tetragonal Ta4N5 in #87 | DFT (r2SCAN) | Δa/a (%) per 1% ΔV/V: 0.37 | relative change in cell parameter c (%) for a relative volume change of 1%: 0.27
CaV2O4 in C2221 | r²SCAN+U and HSE06 (remark: signs depend on the cell's orientation) | piezoelectric strain constant d14: 0.1 pC/N | piezoelectric strain constant d25: -0.1 pC/N | piezoelectric strain constant d36: 0.9 pC/N
NdY3S6 in P21/m | DFT (r2SCAN) | highest lattice vibrational frequency: 364 cm⁻¹ | maximum ω_LO(Γ): 364 cm⁻¹ | arithmetic mean of the phonon frequencies: 193 cm⁻¹ | Debye temperature θ_D from the average phonon frequency: 370 K | largest frequency gap in the phonon band structure: 0 cm⁻¹ | E_ZPE: 35.9 meV per atom
CuZn2AlS4 in I-42m, holes | r²SCAN with spin–orbit coupling | 300 K Seebeck coefficient when doped to 1e+18 carriers per cubic centimeter: 582 μV K⁻¹ | 300 K Seebeck coefficient when doped to 1e+19 carriers per cubic centimeter: 388 μV K⁻¹ | 300 K Seebeck coefficient when doped to 1e+20 carriers per cubic centimeter: 218 μV K⁻¹ | 300 K Seebeck coefficient when doped to 1e+21 carriers per cubic centimeter: 111 μV K⁻¹
ZnScGaO4 in Imma, at 300 K | DFT (r2SCAN) | median phonon MFP for thermal transport: 100 nm | median speed of heat-carrying phonons: 3.7 km s⁻¹ | median phonon scattering time for heat-carrying modes: 23 ps
tetragonal GaHg2AgS4 in #121, holes | HSE06 with spin–orbit coupling | max. power factor/τ (Seebeck magnitude ≥ 100 μV/K, T = 300 K): 15 ×10¹⁰ W/(m K² s)
cubic Cr4GeSe8 in #216 | DFT (r2SCAN) | root-mean-square displacement of Cr along one axis at 0 K: 0.044 Å | root-mean-square displacement of Ge along one axis at 0 K: 0.040 Å | root-mean-square displacement of Se along one axis at 0 K: 0.042 Å
monoclinic ordered Hg0.5Cd0.5O in #12 | r²SCAN with spin–orbit coupling (remark: The undoped crystal's own electrons and holes change the coefficient by 10 μV/K or more up to 10¹⁸ per cm³ at 900 K, and the second set's often at heavier doping and lower temperature too. Those values hang on the gap, and on giving electrons and holes the same relaxation time. r2SCAN usually makes a gap too narrow. HSE06 gives these bands a gap of 1.97 eV) | S (undoped, τ ∝ 1/DOS, 600 K): -824 μV K⁻¹ | S (undoped, τ ∝ 1/DOS, 900 K): -547 μV K⁻¹
monoclinic MoTa12O33 in #5 | DFT (r2SCAN) | maximum thickness-shear electromechanical coupling coefficient k²: 0.0 % | largest effective e_31 of a substrate-clamped film: 0.06 C m⁻² | maximum energy harvesting figure of merit: 0.01 GPa
monoclinic ordered Sn0.25Ge0.75S in #6 | r²SCAN+rVV10 (remark: without LO-TO splitting) | maximum zone-center phonon frequency (no LO-TO splitting): 328 cm⁻¹
tetragonal zinc titanium nitride in #122 | DFT (r2SCAN) | highest infrared-active longitudinal optical mode frequency: 818 cm⁻¹
trigonal BiB2O5H in #144 | DFT (r2SCAN) | averaged Bi self-IFC: 187 N/m | averaged H self-IFC: 274 N/m | averaged B self-IFC: 498 N/m | averaged O self-IFC: 371 N/m